4H-silicon carbide, phosphorus substituting for carbon complexed with a fluorine interstitial, 4H polytype, charge 0, on the C site with 4 Si at 1.88 to 1.90 Å, atom: F with 3 Si at 1.88 to 2.01 Å, 1 P at 2.25 Å and 5 C at 2.28 to 2.34 Å, part of the defect by r2SCAN -> ground-state q_Bader(F) -0.96 e